{"formula": "unsupported 8-cation-layer (011) slab cleaved from ferroelectric o-ZrO2 (Pca21)", "case": "unpassivated film, in-plane lattice biaxially strained by +3%, c is the polar axis, surface names follow its pre-relaxation polarization", "xc": "r²SCAN+rVV10", "remark": "this method missed its lab check; the film left that phase as it relaxed, and what it became depends on the search", "deviation of the cation interplanar spacing d_7,8 from its bulk value (planes indexed from the surface with positive polarization charge) [%]": -41.3}